Computed values

Compound; Case; Functional; Remark; Result
adsorbed C atom on Ti5Si3(0001) with mixed Si–Ti termination; -; rev-vdW-DF2; "this method missed its lab check; the program warned about an electronic state"; E_f (vs. CH4(g), H2(g)) 0.84 eV
F on O's site in amorphous In-Ga oxide (In:Ga = 3:1); at an O site originally bonded to Ga at 1.95 Å, In at 2.14 Å, In at 2.26 Å, In at 2.45 Å, Fermi level at the conduction band minimum, against ½F2 and ½O2; HSE06 (relaxed in HSE06); "a learned potential made the glass; not checked against measurements; one site in one model; includes a lasting rearrangement of the glass"; defect formation energy, q = -1 2.15 eV
SiClI adsorbed on Ni-terminated δ-Ni2Si(100) (axes b < a < c); -; RPBE//rev-vdW-DF2; "the same calculation in rev-vdW-DF2 missed its lab check; an adsorbate has partly split"; ΔEf [HCl(g)/SiH4(g)/HI(g)/H2(g) reference] -2.48 eV
substitutional N at the O site in a-InGaZnO with In:Ga:Zn = 3:1:1; mean over sites, Fermi level at the conduction band minimum, against ½N2 and ½O2; HSE06 (relaxed in HSE06); "a learned potential made the glass; not checked against measurements, and a related check on crystals missed"; "defect formation energy, q = +1 5.19 eV; defect formation energy, q = 0 4.64 eV; defect formation energy, q = -1 4.11 eV"
CH3CH2C adsorbed on the N-terminated (10-11) surface of ε-TaN; -; r²SCAN+rVV10//rev-vdW-DF2; the same calculation in rev-vdW-DF2 missed its lab check; E_f (vs. CH4(g), H2(g)) 1.44 eV
substitutional N at the O site in a-InGaZnO with In:Ga:Zn = 2:1:2; O site originally coordinated by Zn (1.96 Å) and three In (2.10, 2.18, 2.33 Å), EF at the CBM, referenced to ½N2 and ½O2; r²SCAN; "a learned potential made the glass; not checked against measurements, and a related check on crystals missed; one site in one model; may include the glass's own relaxation"; defect formation energy, q = -1 4.49 eV
CC(O)CCO on Mo(321); -; optB88-vdW//rev-vdW-DF2; the same calculation in rev-vdW-DF2 missed its lab check; reaction energy to form it from the gases CH4, H2O and H2 3.39 eV
SiHI on the Si-terminated IrSi(011) surface (axes b < a < c); -; rev-vdW-DF2; this method missed its lab check; reaction energy to form it from the gases SiH4, HI and H2 -2.48 eV
Cl interstitial in an amorphous In-Zn mixed oxide (In:Zn = 1:3 by moles of metal); form at this site for q = -1: chloride ion, bonds: Cl–Zn 2.49 Å and Cl–In 2.83 Å, EC − EF = 0 eV, reference: ½Cl2; HSE; "a learned potential made the glass; not checked against measurements; one site in one model"; defect formation energy, q = -1 -0.54 eV
CH2C(C)CH2 adsorbed on Ru(0001); -; RPBE//rev-vdW-DF2; the same calculation in rev-vdW-DF2 missed its lab check; E_f (vs. CH4(g), H2(g)) 4.75 eV
O interstitial in amorphous In-Ga-Zn-O (In:Ga:Zn = 10:1:1); at a site where it rests at charge 0 as a peroxide ion, with O bonded to In at 2.13 Å, In at 2.20 Å, and O bonded to In at 2.14 Å, In at 2.29 Å, In at 2.47 Å, Fermi level at the conduction band minimum, against ½O2; HSE06 (relaxed in HSE06); "a learned potential made the glass; not checked against measurements, and a related check on crystals missed; one site in one model"; "defect formation energy, q = 0 1.08 eV; defect formation energy, q = -1 0.36 eV; defect formation energy, q = -2 -0.48 eV"
F interstitial in amorphous In-Ga-Zn-O (In:Ga:Zn = 4:1:1); fluoride site in the -1 state, F–cation distances 2.00 Å (Zn) and 2.04 Å (Ga), EF at the CB edge, ref. ½F2; HSE; "a learned potential made the glass; not checked against measurements; one site in one model"; defect formation energy, q = -1 -2.77 eV